PBE+D3(BJ) gives a sheet of monoclinic Hf2S8SnTi (P2/m) (2 layers thick) an electron affinity of 5.86 eV.
PBE predicts that trigonal Ge2Se2SnTe (P3m1) (remark: without LO-TO splitting) has a top optical phonon of 179 cm⁻¹.
SevenNet-0 (machine-learned potential) predicts that Ca4Li7Al (P2/m) has a volume of 26.5 Å³ per atom.
PET-OMat-S (machine-learned potential) predicts that Sn substituting for Ti (Sn_Ti) (site 3 of 3) in triclinic Hf2N7Ti5 (P-1) (on 1 of 10 sublattice sites) has a substitution energy of 6.43 eV.